LiPt3B [P-62m], r2SCAN structure | r2SCAN + Boltzmann transport with a constant mean free path (remark: this method missed its lab check; the bands' parts of the mean Hall coefficient nearly cancel, so unequal scattering could change even its sign; so anisotropic that a polycrystal's value can lie far from the mean) | single-band carrier concentration at 295 K from the absolute value of the mean R_H 19.0 ×10²² cm⁻³ | Hall mobility per nm of mean free path at 295 K 0.252 cm² V⁻¹ s⁻¹